Calculated properties

* (1 1 0) Cu2ZnSnTe2Se2 surface (space group P1, triclinic): DFT (r2SCAN) (remark: may be polar) surface formation energy 0.4 J/m2
* Pb3TiO5 (space group P2_1, monoclinic): DD-RSH-CAM with spin-orbit coupling theoretical bandgap difference (lowest direct − fundamental, DD-RSH-CAM) 0.25 eV
* AlB2-type zirconium boride: DFT (r2SCAN) K_0 243 GPa [expt.: bulk modulus = 215 GPa (AlB2 type)]
* (2 2 -1) ScSb15Br48 surface (space group Cm, monoclinic): r2SCAN+rVV10 surface formation energy 0.2 J/m2
* double perovskite Sr2CaIrO6: DFT (r2SCAN) average volume per atom 14 Å3/atom
* AlSiTe3 (space group P-31m, trigonal): optB86b-vdW net magnetization 0.0 Bohr magnetons per atom
* cuspidine-type Gd4Ga2O9: r2SCAN (on a learned potential's structures, which DFT didn't relax again where its forces were small, with any size correction from that potential's own relaxations) migration energy E_m of Cu_i along the easiest route 0.745 eV
* Zr5C4 (space group R-3m, rhombohedral): DFT (r2SCAN) ρ_calc 6.39 g/cm³, decomposition energy ΔE_d (compound minus competing phases) 51 meV per atom, atomisation energy per atom 7.45 eV/atom, DOS(E_F) 0.36 per eV per atom
* Sc5Te6 (space group C2/m): r2SCAN+rVV10 net magnetization 0.0 Bohr magnetons per atom
* (10-10) CaCu5-type YCu5 surface: RPBE ΔE_H (RPBE) -0.619 eV, RPBE adsorption energy of CO -1.26 eV, E_ads(H) − E_ads(CO) (RPBE) 0.64 eV
* Cs2PdBi2 (space group Cmcm, orthorhombic): r2SCAN+rVV10 ρ_calc 6.58 g/cm³, decomposition energy ΔE_d (compound minus competing phases) -38 meV per atom, atomisation energy per atom 2.73 eV/atom
* In5As3Se3 (space group Cm): derived from a search for surface states (r2SCAN) (remark: may differ on a face or cut of like energy) semilocal E_g(surface)/E_g(bulk) 100 %